Simulation summary

compound & case & method & remark & harmonic normal-mode frequency [1/cm] \\
\hline
hydroxylated α-cristobalite SiO$_2$(101) (single silanols, 4.9 OH/nm²) & band of the bend of OH bonded to Si (the 2nd highest in wavenumber of 4 such; one mode per cell) at the reacting site after the step O-H* + Si(nPr)(OMe)3 → O-Si(nPr)(OMe)2* + MeOH, 1.6 nm² supercell & DFT (PBEsol) & such values missed their lab check in r2SCAN+rVV10; the product may have lower forms & 1025 \\